Calculated properties

We ran rev-vdW-DF2 on an ordered monolayer of the silanetriol C11H26O4Si (O-H* + R-Si(OH)3 → O-Si(OH)2R* + H2O, R = 11-hydroxyundecyl) on α-cristobalite SiO2(101) with 4.9 single silanols per nm² (4.9 molecules per nm², 2 per cell) (remark: this kind of calculation missed its lab check; the silanes aren't cross-linked) and found that its adlayer thickness from the outermost atom of the uncoated surface to that of the adsorbates, disregarding hydrogen is 15.8 angstrom.
When MoO2Cl2 adsorbed on a full inhibitor layer of hexanethiol (bound by HexSH + OH* → C6H13S* + H2O; 4.5 per nm²) on non-crystalline Al2O3 with 7.2 surface OH groups per square nanometer (cell footprint 1.11 nm²) is calculated with r²SCAN+rVV10 (remark: one patch of a glass that a learned potential made; the slab has a lower form), the closest O···H contact, O of the molecule to H of the surface is 1.73 angstrom, the smallest separation between an Mo atom of the molecule and an S atom of an inhibitor is 2.55 angstrom, the height of the precursor Mo atom above the topmost heavy atom of the undisturbed layer is -5.0 angstrom and the net charge of the adsorbed molecule by Bader charge analysis is -0.32 e.
When N on O's site with added F near the interface of amorphous SiO2 on amorphous InGaZnO4 (model 2) (3.5 Å into the amorphous InGaZnO4 from interface 1) is calculated with TASK (remark: one site in one model; a metastable level in HSE06; the glass itself may hold the carrier; includes a wider rearrangement of the stack; an unsure charge correction; the same calculation in HSE06 missed its lab check), the +3/+2 CTL referenced to the VBM of amorphous InGaZnO4 is 1.73 eV.
When the point defect Na_i in diamond cubic Si (in the q = +1 charge state) is calculated with hybrid DFT (HSE06) (remark: its small supercell probably lowers the symmetry), the onsite force constant Φii of the sodium atom along any direction is 8.7 eV/Å².
When the point defect V_Hf in ferroelectric orthorhombic HfO2 (net spin moment: 1 μB for charge -1, 0 μB for charge -2) is calculated with DFT (r2SCAN) (remark: such energies were too low in their lab check), the Eem^vert (e⁻ capture, initial q = -1) is 2.39 eV, the vertical absorption energy for exciting an electron from the defect at charge -2 to the conduction band is 4.78 eV, the vertical emission energy for radiative hole capture at charge state -2 is 0.16 eV and the vertical photoionization energy for hole emission from charge state -1 is 2.55 eV.
We ran DFT (r2SCAN) on an O atom (bonded to 2 Ga and 1 Zn at 1.81 to 2.00 Å) in low-density amorphous InGaZnO4 (4.75 g/cm³) (pristine structure from quench run 8) (remark: such values missed their lab check; a learned potential made the glass) and found that its C_Q (e²qQ/h) of ¹⁷O is 4.94 MHz and its quadrupolar asymmetry parameter ηQ is 0.62.
When dissociative electron attachment to gas-phase AuCl(CO) yielding Au(CO)⁻ + Cl is calculated with r²SCAN-D4//ωB97X-D3(BJ) (remark: not checked against measurements), the thermochemical threshold at 0 K is 3.18 eV.
We ran DFT (r2SCAN) on an O atom (bonded to 1 In, 1 Ga and 2 Zn; 3.45 Å from the defect) at interstitial H (charge -1; as H on metal; nearest metals Ga at 1.5 Å, Ga at 2.3 Å, Zn at 2.5 Å, Zn at 3.0 Å and Ga at 3.1 Å) in a-InGaZnO (In:Ga:Zn = 1:1:4) (remark: such values missed their lab check; a learned potential made the glass; usually not the lowest form at this charge) and found that its C_Q (e²qQ/h) of ¹⁷O is 2.44 MHz and its quadrupolar asymmetry parameter ηQ is 0.53.